DFT results

Compound & Case & Theory & Remark & Energy of molecular adsorption, with negative values meaning bound [eV] \\
\hline
bare Ru(0001) & tetraisopropoxohafnium adsorbed on a full inhibitor layer of aniline (bound by aniline → C6H6N* + ½ H2; 1.9 per nm²), 1.57 nm² cell & optB88-vdW//r2SCAN+rVV10 & not checked against measurements & -2.01 \\
methyl-functionalized amorphous SiO$_{2}$ (model of SiOCH) with 2.8 Si-CH$_{3}$/nm² and 1.4 OH/nm² & RuO4 adsorbed on a full inhibitor layer of 1,3-dimethylimidazol-2-ylidene (bound by IMe + H* → C5H9N2*; 0.7 per nm²), lateral cell area: 1.45 nm² & rev-vdW-DF2//r2SCAN+rVV10 & not checked against measurements; one patch of a glass that a learned potential made; the slab may have a lower form & -0.35 \\
clean W(110) surface & MoCl5 adsorbed on a full inhibitor layer of trimethylamine (bound by NMe3 → C3H8N* + ½ H2; 3.4 per nm²), less one molecule per cell,, lateral cell area: 1.48 nm² & rev-vdW-DF2//r2SCAN+rVV10 & not checked against measurements & -4.07 \\
bare TiN(100) & MoCl5 adsorbed on a full inhibitor layer of trimethoxy(phenyl)silane (bound by SiPh(OMe)3 → SiC8H11O2* + CH3O*; 1.1 per nm²), less one molecule per cell,, 1.78 nm² cell & r2SCAN+rVV10 & not checked against measurements & -7.14 \\
a-Si$_{3}$N$_{4}$ with an areal density of 4.3 per nm² for NH$_{2}$ and 4.3 per nm² for NH & MoO2Cl2 adsorbed on a full inhibitor layer of pivalic acid (bound by tBuCOOH + NH2* → C5H9O2* + NH3; 3.4 per nm²), less one molecule per cell,, lateral cell area: 1.16 nm² & r2SCAN+rVV10 & not checked against measurements; one patch of a glass that a learned potential made; the slab has a lower form & -1.04 \\
amorphous HfO2 with 6.7 OH per nm² & (cyclopentadienyl)tris(dimethylamido)hafnium adsorbed on a full inhibitor layer of methanethiol (bound by MeSH + OH* → CH3S* + H2O; 3.3 per nm²), 1.19 nm² cell & ωB97M-V//r2SCAN+rVV10 & not checked against measurements; one patch of a glass that a learned potential made & -1.17 \\
bare Cu(111) & tetrakis(dimethylamido)zirconium adsorbed on a full inhibitor layer of acetylacetone (enol) (bound by Hacac → C5H7O2* + ½ H2; 2.7 per nm²), 1.48 nm² cell & r2SCAN+rVV10 & not checked against measurements & -0.70 \\
amorphous Al2O3 with 7.2 OH per nm² & MoO2Cl2 adsorbed on a full inhibitor layer of hexafluoroacetylacetone (enol) (bound by Hhfac + OH* → C5HO2F6* + H2O; 2.7 per nm²), 1.11 nm² cell & HSE06-D3(BJ)//r2SCAN+rVV10 & not checked against measurements; one patch of a glass that a learned potential made; the slab has a lower form & -0.45 \\
clean Mo(110) surface & MoO2Cl2 adsorbed on a full inhibitor layer of butylphosphonic acid (bound by BuPO3H2 → PC4H10O3* + ½ H2; 5.9 per nm²), lateral cell area: 1.54 nm² & r2SCAN+rVV10 & not checked against measurements; the adsorbed precursor is ionized, so this holds only at about one per cell & -0.76 \\
Si(100)-(2×1) with H-Si-Si-H surface dimers (one H per dimer atom) & trimethoxy(propyl)silane adsorbed, lateral cell area: 1.18 nm² & rev-vdW-DF2//r2SCAN+rVV10 & not checked against measurements & -0.50 \\
a-WO$_{3}$ with 4.1 OH/nm² (W native oxide model) & MoCl5 adsorbed on a full inhibitor layer of butanethiol (bound by BuSH + OH* → C4H9S* + H2O; 4.1 per nm²), less one molecule per cell,, lateral cell area: 1.46 nm² & rev-vdW-DF2//r2SCAN+rVV10 & not checked against measurements; includes a rearrangement of the surface; one patch of a glass that a learned potential made & -1.21 \\
clean Co(0001) surface & Hf(NO3)4 adsorbed, lateral cell area: 0.84 nm² & rev-vdW-DF2//r2SCAN+rVV10 & this method missed its lab check on desorption; a lower, reacted state exists & -2.06 \\